Calculated properties

When a Zn atom (neighbours O at 1.94, 1.96 and 1.98 Å; H at 1.64 Å; nearest metal Zn at 2.85 Å; 1.64 Å from the defect) at interstitial H (charge -1; as H on metal; nearest metals Zn at 1.6 Å, In at 2.1 Å, Zn at 2.1 Å, Ga at 3.0 Å and In at 3.2 Å) in InGaZnO<sub>4</sub> in a low-density amorphous state at 4.75 g/cm³ is calculated with r2SCAN ΔSCF (remark: not checked against measurements; a learned potential made the glass; usually not the lowest form at this charge; without the cell's charged background, about 0.2 eV higher per unit of positive charge), the core-level Zn 2p binding-energy shift (relative to its element's mean in the defect-free film) is -0.27 eV.